Simulation summary

bare amorphous InGaZnO4, surface In atom (bonded to 4 O, and to O of the adsorbate; 1.1 Å below the adsorbate-free surface's top heavy atom) beside reacted HCOOH (split into CHO2 (on In and Zn) and H (on O)), coverage 0.86 per nm²
functional: HSE06 ΔSCF on r²SCAN+rVV10 geometries
remark: its lab check passed, but had no case like this; one small patch, and a learned potential made the glass; its calibration, in a metal, may not carry over; other products may be lower
BE(In 3d5/2) relative to E_vac of the surface prior to adsorption (single-line experimental calibration): 450.96 eV

amorphous 2:1:1 indium-gallium-zinc oxide, Ga atom (neighbours O at 1.77, 1.86, 1.87 and 1.88 Å; nearest metal In at 2.76 Å; 2.41 Å from the defect) at an O vacancy (charge +2; the missing O was bonded to 2 In and 1 Ga; nearest metals In at 2.3 Å, Ga at 2.4 Å, In at 2.4 Å, In at 2.7 Å and Ga at 3.5 Å)
functional: LAK ΔSCF on r²SCAN geometries
remark: not checked against measurements; a learned potential made the glass; includes a lasting rearrangement of the glass; without the cell's charged background, about 0.2 eV higher per unit of positive charge
Ga 2p core-level binding energy shift relative to the Ga average in the defect-free film: -0.16 eV

the reaction MoO(NH)Cl3* → MoONCl3* + H* on Mo/N-terminated β-Mo2N(001)
functional: rev-vdW-DF2
remark: this method missed its lab check; a much lower path may exist
forward activation barrier from the adsorbed reactant: 1.87 eV

the reaction Al(CH3)3* → Al(CH3)2* + CH3* on Rh(111) precovered with 7.0 CH3 per nm², 1.01 nm² cell
functional: rev-vdW-DF2
remark: this method missed its lab check on clean surfaces' barriers; the saddle has no imaginary mode on a rigid slab; the saddle is mainly another motion than the bond's breaking; it binds differently on the clean surface
ΔETS relative to the clean surface (gas-phase reference for both): 2.38 eV

AlMe2Cl adsorbed on bare bixbyite In2O3(111), molecularly adsorbed at 0.56 per nm²
functional: ωB97M-V//r²SCAN+rVV10
remark: not checked against measurements
adsorption energy relative to ½ [AlMe2Cl]2: -2.50 eV

gas-phase reaction Ti(OMe)3(OEt) → TiH(OMe)3 + MeCHO
functional: r²SCAN-D4//PBE0-D3(BJ)
remark: not checked against measurements; the saddle lies below the separated products
single-step enthalpy barrier at 298 K: 203.3 kJ mol⁻¹

hafnium oxide (HfO2) [P4_2/nmc], Al dopant on a Hf site
functional: hybrid DFT (HSE06)
remark: not checked against measurements
most positive stable charge state: 1 e
lowest thermodynamically stable charge state: -1 e

(01-12)-oriented InF3 surface, ligand transfer F* + SiHCl(CH3)2 → Cl* + SiHF(CH3)2, which hands Cl to a top In atom (originally bonded to 6 F), periodic surface cell, 1.17 nm² in area
functional: transition-state theory on ωB97M-V//r²SCAN+rVV10
remark: r2SCAN+rVV10 missed its lab check on barriers
log10 of the rate per vacant site in s⁻¹ for barrier crossing from the gas phase, 1 Torr and 150 °C: 3.5
log10 of the rate per vacant site in s⁻¹ for barrier crossing from the gas phase, 1 Torr and 250 °C: 3.1
log10 of the rate per vacant site in s⁻¹ for barrier crossing from the gas phase, 1 Torr and 350 °C: 2.8
lg(k/s⁻¹) at 150 °C, reactant already adsorbed: 10.8
lg(k/s⁻¹) at 250 °C, reactant already adsorbed: 11.3
lg(k/s⁻¹) at 350 °C, reactant already adsorbed: 11.6

Pca2_1 Hf0.5Zr0.5O2 (101) slab in vacuum (8 cation layers), polar axis ∥ c, alternating Hf/Zr planes, relaxed in-plane cell, as-cut areas, clean, +/− faces from as-cut P
functional: LDA on r²SCAN+rVV10 geometries
remark: not checked against measurements
polymorph energy of the bulk from which the slab was cut, measured from the monoclinic (P21/c) bulk: 43.3 meV per cation

gas-phase NCO⁺ formation via e⁻ + Sn(NCO)4 → Sn(NCO)3 + NCO⁺ + 2e⁻
functional: ωB97M-V//ωB97X-D3(BJ)
remark: not checked against measurements
thermochemical reaction threshold ΔE(0 K): 15.24 eV

α-cristobalite SiO2(101) with 4.9 single Si-OH groups per nm², reaction O-Sn(NMe2)3* + NH2 → O-Sn(NMe2)2(NMeCH2)* + NH3 (hydrogen abstraction by a radical; following O-H* + Sn(NMe2)4 → O-Sn(NMe2)3* + HNMe2; the grafted Sn is bonded to one O of the surface), slab model with a 1.63 nm² lateral cell
functional: ωB97M-V//r²SCAN+rVV10 with a CCSD(T) cluster correction
remark: not checked against measurements
adsorption energy of the reactant before it reacts (negative values mean binding): 0.02 eV
reaction energy from separated reactants to separated products: -0.74 eV
energy of reaction from isolated reactants to adsorbed products, before any product desorbs: -1.26 eV
product desorption energy: 0.52 eV

(110)-oriented silicon with hydrogen surface termination outside the reaction site, band of the bend of SiH bonded to three Si (mixed with the twist of SiH2 bonded to C and Si; 5 modes per cell) at the reacting site before the step SiH2CH3* → SiH* + CH4(g) (at two bonded surface atoms (Si-SiH2CH3 and Si-H)), computational cell 1.3 nm² in area
functional: DFT (PBEsol)
intensity-weighted band center in the harmonic approximation: 590 1/cm

β-Si3N4(0001) with 6.0 OH and 6.0 NH per nm², tris(acetylacetonato)ruthenium adsorbed, 1.50 nm² cell
functional: r²SCAN+rVV10
remark: a lower, reacted state exists; the slab has a lower form
d(O_ads–H_surf), shortest: 1.70 angstrom
Q_Bader(adsorbate): 0.06 e

unmodified tantalum (110), ordered monolayer of the phosphonic acid C10H6F17O3P (R-PO(OH)2 → RPO3H* + ½ H2, R = 1H,1H,2H,2H-perfluorodecyl), grafting density 3.26 molecules/nm², 1 per simulation cell
functional: optB88-vdW on rev-vdW-DF2 geometries
remark: not checked against measurements; noisy by about 0.05 eV
WF of the uncoated surface: 4.97 eV

fluorinated wurtzite ZnO (10-10) surface with an F coverage of 11.9 nm⁻², reaction Zn* + F* + Al(CH3)3(g) → Zn(CH3)* + AlF(CH3)2(g) at a top Zn atom (originally bonded to 4 F and 1 O), periodic surface cell, 1.34 nm² in area
functional: ωB97M-V//r²SCAN+rVV10
remark: not checked against measurements; the surface is metastable, as it has a lower form
reaction energy of the ligand's uptake: -0.66 eV

gallium aluminum nitride (GaAl7N8) [Cm], C dopant on a N site, ordered alloy structure, 2a position with a local environment of 3 Al and 1 Ga, site–neighbour distances averaging 1.91 Å
functional: DD-RSH-CAM
remark: an unsure finite-size correction; this method missed its lab check
(+4/+5) CTL above the VBM: 0.43 eV
(+4/+5) CTL below the CBM: 5.56 eV